{"compound": "W2S3Te", "space_group": "P2/m, no. 10", "system": "atomically thin sheet, number of layers: 3", "method": "HSE06+D3", "cleaving energy [J/m^2]": 0.4}
{"compound": "CdGePAs", "space_group": "C2", "method": "HSE06", "calculated maximum bandgap in the neighbourhood of the Fermi energy [eV]": 1.049, "calculated E_LUMO − E_HOMO [eV]": 1.049}